First-principles data

a free-standing (-111) slab of monoclinic (P21/c) HfO2 with 6 cation layers (1 substitutional Be (Hf site, central layers) and 1 V_O per 44 Å² supercell, clean slab) was studied in PBEsol on r2SCAN+rVV10 geometries (remark: not checked against measurements), where its solution energy (taking up wurtzite BeO and giving off monoclinic HfO2) equals 3.066 eV per Be and its doping-induced change in vacuum-level offset (absolute value) equals 0.35 eV.